First-principles data

| compound | case | functional | remark | result |
|---|---|---|---|---|
| InGaZnO4 in the amorphous phase | In atom (with a share of the trapped electrons; neighbours O at 2.12, 2.18, 2.19 and 2.27 Å; nearest metal Ga at 2.69 Å; 5.23 Å from the defect) at interstitial H (charge -1; as a hydroxyl; nearest metals Ga at 2.4 Å, Zn at 2.7 Å, In at 2.7 Å, Ga at 2.9 Å and Ga at 3.0 Å) | LAK on r²SCAN geometries | such values missed their lab check, which had only other elements; a learned potential made the glass; metals trap two of the electrons, and in HSE06 such forms are almost never as stable as charge +1; includes a lasting rearrangement of the glass | ¹¹⁵In quadrupolar coupling constant C_Q 224 MHz; η (EFG) 0.83 |
| a-In–Ga–Zn–O with cation ratio In:Ga:Zn = 10:1:1 | In atom (bonded to 5 O; to 6 O without the defect; 2.71 Å from the defect) at an O vacancy (charge +2; the missing O was bonded to 4 In; nearest metals In at 2.1 Å, In at 2.3 Å, In at 2.7 Å, In at 2.9 Å and In at 3.2 Å) | LAK on r²SCAN geometries | such values missed their lab check, which had only other elements; a learned potential made the glass | ¹¹⁵In quadrupolar coupling constant C_Q -130 MHz |
| a-In–Ga–Zn–O with cation ratio In:Ga:Zn = 3:1:2 | In atom (bonded to 5 O at 2.11 to 2.28 Å), melt-quench model no. 4, without defects | HSE06 on r²SCAN geometries | such values missed their lab check, which had only other elements; a learned potential made the glass | ¹¹⁵In quadrupolar coupling constant C_Q 102 MHz |
| amorphous indium-gallium oxide (2:1 In:Ga) | In atom (bonded to 6 O at 2.14 to 2.45 Å), melt-quench model no. 2, without defects | HSE06 on r²SCAN geometries | such values missed their lab check, which had only other elements; a learned potential made the glass; the sign means little, as η is near 1 | ¹¹⁵In quadrupolar coupling constant C_Q -186 MHz |